Calculated properties

Formula & Symmetry & Case & Theory & Result \\
\hline
orthorhombic Ti2SiGe & Pmmm & +3% shear deformation between [010] and [001] & PET-MAD-S 1.6 (machine-learned potential) & elastic strain energy 0.211 meV per atom; τ_shear 0.111 GPa \\
orthorhombic RbMn4VO7 & Cmc21 & - & PBE+U & magnetic moment 0.00 μ_B/atom \\
MoW2S6 & - & two-dimensional crystal & HSE06@PBE & calculated energy band gap 2.34 eV \\
hexagonal WPI & P-6m2 & - & PBE+D3(BJ) & formation energy 0.21 eV/atom \\